trigonal AgAl₅ (P3m1), indium substituting for aluminum (In_Al) (site 6 of 10), sublattice concentration 1/40 by SCAN+rVV10 (remark: doubtful: it includes the strain energy of another functional's geometry) → ΔE_sub 0.54 eV
rocksalt InAs, nitrogen substituting for arsenic (N_As), sublattice concentration 1/16 by mBEEF (remark: doubtful: it includes the strain energy of another functional's geometry) → ΔE_sub 1.25 eV
cubic Sr₂TaRuO₆ (Fm3̄m), niobium substituting for tantalum (Nb_Ta), sublattice concentration 1/4 by r²SCAN → ΔE_sub 0.43 eV
W3Se2Te4 (P-6m2), I substituting for Se, 1 in 8 by MACE-MPA-0 (machine-learned potential) (remark: doubtful: it includes the strain energy of another functional's geometry) → ΔE_sub 0.98 eV
Rb3NaMo2O8 (P-3m1), Ta substituting for Mo, 1 in 6 by GGA-PBEsol → ΔE_sub 0.88 eV
monoclinic ScCu₄Ga₃O₈ (P2/m), aluminum substituting for gallium (Al_Ga) (site 3 of 3), sublattice concentration 1/6 by HSE06 (remark: doubtful: it includes the strain energy of another functional's geometry) → ΔE_sub -2.80 eV
hexagonal LaPdAs (P6₃/mmc), antimony substituting for arsenic (Sb_As), sublattice concentration 1/8 by HSE06 (remark: doubtful: it includes the strain energy of another functional's geometry) → ΔE_sub 0.53 eV
BiAlF6 (R-3), Hf substituting for Bi, 1 in 4 by r²SCAN+rVV10 → ΔE_sub -3.49 eV
Ti3Sn (Pm-3m), Ge substituting for Sn, 1 in 8 by GGA-PBEsol → ΔE_sub -0.51 eV
Sc3CoIn (P63/mmc), Ni substituting for Co, 1 in 6 by r²SCAN → ΔE_sub -0.41 eV
wurtzite-stannite Cu₂HgSiS₄, selenium substituting for mercury (Se_Hg), sublattice concentration 1/4 by r²SCAN+D3(BJ)-ATM+SOC (remark: doubtful: it includes the strain energy of another functional's geometry) → ΔE_sub 2.20 eV
SrPtPd2As (C2/m), Y substituting for Sr, 1 in 6 by r²SCAN → ΔE_sub -0.67 eV